Compound; Case; Functional; Remark; Result
bare Mo(110) surface; "C atom (bonded to O and 2 C, and to Mo of the surface; one of 2 alike) of intact adsorbed 2,2,6,6-tetramethyl-3,5-heptanedione (enol), coverage 0.65 per nm²"; r2SCAN+rVV10; -; "C-O bond distance 1.42 Å; minimum C–C bond length 1.46 Å; C-C bond length (max) 1.54 Å; interatomic distance of the C-Mo bond (adsorbate to substrate) 2.18 Å; height relative to the topmost heavy atom of the surface before adsorption 2.1 Å"
bare Ir(111) surface; "C atom (in C2CoNO3; bonded to O and Co, and to Ir of the surface) of reacted Co(CO)3(NO) (split into C2CoNO3 (on Ir) and CO (on Ir)), coverage 0.98 per nm²"; r2SCAN+rVV10; other products may be lower; "C-O bond distance 1.17 Å; C-Co bond distance 1.91 Å; interatomic distance of the C-Ir bond (adsorbate to substrate) 1.99 Å; height relative to the topmost heavy atom of the surface before adsorption 2.1 Å"